First-principles data

| Crystal | Space group | Functional | Magnetic moment [μB per atom] |
|---|---|---|---|
| BiScTe$_2$ | R$\bar{3}$m, No. 166 | r²SCAN | 0.00 |
| YMgGe | I4/mmm, No. 139 | r²SCAN | 0.00 |
| AlSiS$_3$ | P$\bar{1}$, No. 2 | HSE06+D3 | 0.00 |
| InAl$_2$F$_7$ | Pmc2$_1$, No. 26 | r²SCAN | 0.00 |
| BaZnO$_2$ | P3$_1$21, No. 152 | r²SCAN | 0.00 |
| Hf4Si3AsTe4 | Pmm2 | r²SCAN | 0.00 |
| AgGaGeSe$_4$ | I$\bar{4}$, No. 82 | r2SCAN+rVV10 | 0.00 |
| MgSc$_3$S$_4$ | Pm$\bar{3}$m, No. 221 | r²SCAN | 0.00 |